First-principles data

* B₇FeTi₃ [Cmcm]: r2SCAN imaginary part of the interband dielectric function at 0.5 eV 72, imaginary part of the interband dielectric function at 0.75 eV 38, imaginary part of the interband dielectric function at 1 eV 25, imaginary part of the interband dielectric function at 1.25 eV 24, imaginary part of the interband dielectric function at 1.5 eV 26, imaginary part of the interband dielectric function at 2 eV 21
* CaMgZn₁₇ [R3m]: r2SCAN imaginary part of the interband dielectric function at 3 eV 12, imaginary part of the interband dielectric function at 5 eV 2.9
* Mg3Zn3Ga [C2/m]: r2SCAN imaginary part of the interband dielectric function at 0.5 eV 115, imaginary part of the interband dielectric function at 0.75 eV 53, imaginary part of the interband dielectric function at 1 eV 36, imaginary part of the interband dielectric function at 1.25 eV 36, imaginary part of the interband dielectric function at 1.5 eV 42, imaginary part of the interband dielectric function at 2 eV 33
* Cr4SnGeN2 [P-6m2]: r2SCAN imaginary part of the interband dielectric function at 0.5 eV 27, imaginary part of the interband dielectric function at 0.75 eV 31, imaginary part of the interband dielectric function at 1 eV 36, imaginary part of the interband dielectric function at 1.25 eV 31, imaginary part of the interband dielectric function at 1.5 eV 28, imaginary part of the interband dielectric function at 2 eV 25